First-principles data

We ran HSE06 on ordered Cs$_{0.8}$K$_{0.2}$F in I4 (remark: doubtful: it includes the strain energy of another functional's geometry) and found that its formation energy is -2.70 eV per atom. We ran EV93 on NiSbAs in P2$_{1}$/c and found that its density of states within about 0.4 eV of the Fermi level is 0.398 states/eV per atom. We ran PBEsol on MgH4O2BrCl in Cm and found that its static dielectric constant is 5.3. When ordered Mg$_{0.5}$Zn$_{0.5}$S$_{0.75}$Te$_{0.25}$ in R3m (+1.5% (0001) biaxial strain) is calculated with BLYP, the theoretical band gap is 0.44 eV. When NaLuPo$_{2}$ in R$\bar{3}$m is calculated with DD-PBE0, the theoretical band gap is 1.68 eV. When In$_{2}$Ga$_{5}$N$_{6}$Sb in R3m is calculated with HSE06, the theoretical band gap is 0.00 eV. When Hg$_{7}$S$_{2}$Se$_{3}$Te$_{2}$ in R3m (cell parameters taken from Cd$_{7}$S$_{2}$Se$_{3}$Te$_{2}$) is calculated with PBEsol (remark: without LO-TO splitting), the highest zone-center phonon frequency is 261 cm⁻¹. We ran PET-MAD-S 1.6 (machine-learned potential) on Ta$_{2}$Ti$_{2}$CN in P$\bar{3}$m1 and found that its volume is 13.1 Å³ per atom. We ran TPSS on rock-salt ZrN in Fm$\bar{3}$m (uniaxially strained by -1.5% along [111]) and found that its density of states within about 0.2 eV of the Fermi level is 0.327 states/eV per atom and its mean Fermi velocity is 10.15 10⁵ m/s. When SeO$_{2}$ in Aea2 is calculated with r2SCAN+D3(BJ) (remark: without LO-TO splitting), the highest zone-center phonon frequency is 928 cm⁻¹. We ran HSE06 on Sr2NiAgSi6 in Amm2 and found that its formation energy is -0.30 eV per atom. We ran HSE06 on InGaBi2 in P-4m2 (on the lattice of InGaSb2) and found that its theoretical band gap is 0.00 eV.